Zn$_3$Hg$_3$S$_5$Se (P3m1), -2% biaxial strain parallel to (0001) by Stillinger-Weber (force field) => energy difference ΔE with respect to the unstrained lattice 7.042 meV atom⁻¹, mean in-plane stress σ$_∥$ (positive = tensile) -2.403 GPa
ZrPb$_2$GeO$_6$ (Amm2), -3.6% biaxial (100) strain at constant perpendicular cell length by revPBE => energy difference ΔE with respect to the unstrained lattice 19.75 meV atom⁻¹, mean in-plane stress σ$_∥$ (positive = tensile) -6.857 GPa
FeB-type TiSi (Pnma), +2% [010] uniaxial strain, lateral dimensions fixed by PET-OMat-S (machine-learned potential) => energy difference ΔE with respect to the unstrained lattice 4.796 meV atom⁻¹, σ$_{uniaxial}$ (tensile > 0) 5.025 GPa
MnCaF$_4$ (I4/mcm), -2.4% biaxial strain parallel to (001) by SevenNet-l3i5 (machine-learned potential) => energy difference ΔE with respect to the unstrained lattice 7.092 meV atom⁻¹, mean in-plane stress σ$_∥$ (positive = tensile) -3.698 GPa
Cd$_2$PbS$_3$ (Cc), uniaxial strain ∥ [010]: -3.6% by GGA-PBEsol => energy difference ΔE with respect to the unstrained lattice 0.898 meV atom⁻¹, σ$_{uniaxial}$ (tensile > 0) -0.327 GPa
orthorhombic tridymite (SiO2) (C2221), -1% biaxial strain in the (001) plane by PET-MAD-S 1.6 (machine-learned potential) => energy difference ΔE with respect to the unstrained lattice 0.988 meV atom⁻¹, mean in-plane stress σ$_∥$ (positive = tensile) -0.912 GPa
LiCl (P63mc), -1.6% biaxial strain in the (0001) plane by SCAN => energy difference ΔE with respect to the unstrained lattice 1.870 meV atom⁻¹, mean in-plane stress σ$_∥$ (positive = tensile) -0.731 GPa
Ni$_5$CoFe$_2$ (Pmmm), -0.8% biaxial strain parallel to (100) by MEAM (force field) => energy difference ΔE with respect to the unstrained lattice 1.283 meV atom⁻¹, mean in-plane stress σ$_∥$ (positive = tensile) -2.295 GPa
Ni3Ag3Al2 (Pmm2), +2% biaxial strain in the (001) plane by PET-OMat-S (machine-learned potential) => energy difference ΔE with respect to the unstrained lattice 5.084 meV atom⁻¹, mean in-plane stress σ$_∥$ (positive = tensile) 2.855 GPa
SnIn$_2$La (P4/mmm), +1% biaxial strain parallel to (110) by MACE-MPA-0 (machine-learned potential) => energy difference ΔE with respect to the unstrained lattice 1.582 meV atom⁻¹, mean in-plane stress σ$_∥$ (positive = tensile) 0.908 GPa
wurtzite LiF, -1% biaxial strain parallel to (0001) by WC => energy difference ΔE with respect to the unstrained lattice 0.510 meV atom⁻¹, mean in-plane stress σ$_∥$ (positive = tensile) -0.798 GPa
TiTaRuCo (P4mm), +3% biaxial strain in the (110) plane by MACE-MPA-0 (machine-learned potential) => energy difference ΔE with respect to the unstrained lattice 17.75 meV atom⁻¹, mean in-plane stress σ$_∥$ (positive = tensile) 6.326 GPa
Ni$_4$GeSi$_3$ (Pm), +1.6% biaxial (001) strain at constant perpendicular cell length by GFN1-xTB (tight binding) (remark: doubtful: it relaxed to a cell whose proportions differ from the given one's by over 8%) => energy difference ΔE with respect to the unstrained lattice 4.833 meV atom⁻¹, mean in-plane stress σ$_∥$ (positive = tensile) 3.197 GPa
In5AlP3As3 (P3m1), +5.4% shear strain between [11-20] and [1-100] by PET-OMAD-S (machine-learned potential) => energy difference ΔE with respect to the unstrained lattice 7.720 meV atom⁻¹, shear stress τ 1.748 GPa
InLiTl$_2$Cl$_6$ (P$\bar{3}$m1), uniaxial strain ∥ [0001]: +1% by PET-OMat-S (machine-learned potential) => energy difference ΔE with respect to the unstrained lattice 0.247 meV atom⁻¹, σ$_{uniaxial}$ (tensile > 0) 0.283 GPa
ZnHgS$_2$ (R3m), -0.8% biaxial strain parallel to (11$\bar{2}$0) by CHGNet 0.3.0 (machine-learned potential) => energy difference ΔE with respect to the unstrained lattice 0.494 meV atom⁻¹, mean in-plane stress σ$_∥$ (positive = tensile) -0.424 GPa
cubic TiC, +1.5% biaxial strain parallel to (001) by MEAM (force field) => energy difference ΔE with respect to the unstrained lattice 8.447 meV atom⁻¹, mean in-plane stress σ$_∥$ (positive = tensile) 8.112 GPa
GeSi$_3$ (Cm), -1% biaxial strain parallel to (001) by GFN1-xTB (tight binding) => energy difference ΔE with respect to the unstrained lattice 2.459 meV atom⁻¹, mean in-plane stress σ$_∥$ (positive = tensile) -1.776 GPa
W$_2$S$_3$Se, free-standing 2D crystal, ε$_{biax}$ = +1.5% in plane by GFN1-xTB (tight binding) => energy difference ΔE with respect to the unstrained lattice 5.536 meV atom⁻¹, average in-plane stress (tensile positive) 1.909 N/m
PbBr$_2$ (P4$_2$/mnm), -1% biaxial strain parallel to (001) by MACE-MPA-0+D3(BJ) (machine-learned potential) => energy difference ΔE with respect to the unstrained lattice 0.578 meV atom⁻¹, mean in-plane stress σ$_∥$ (positive = tensile) -0.240 GPa
8H-ZnS, +4.5% [0001] uniaxial strain, lateral dimensions fixed by r2SCAN meta-GGA => energy difference ΔE with respect to the unstrained lattice 17.27 meV atom⁻¹, σ$_{uniaxial}$ (tensile > 0) 6.087 GPa
Cu2In2S3Se (C2), -1% biaxial strain in the (001) plane by PBE+D3 => energy difference ΔE with respect to the unstrained lattice 1.414 meV atom⁻¹, mean in-plane stress σ$_∥$ (positive = tensile) -0.922 GPa
GaCrO$_3$ (R32), +2.25% biaxial (0001) strain at constant perpendicular cell length by PET-OMat-S (machine-learned potential) => energy difference ΔE with respect to the unstrained lattice 14.60 meV atom⁻¹, mean in-plane stress σ$_∥$ (positive = tensile) 9.749 GPa
V2TaNbO8 (C2/m), +3% biaxial strain in the (100) plane, other dimensions held by DFT-LDA (remark: doubtful) => energy difference ΔE with respect to the unstrained lattice 28.72 meV atom⁻¹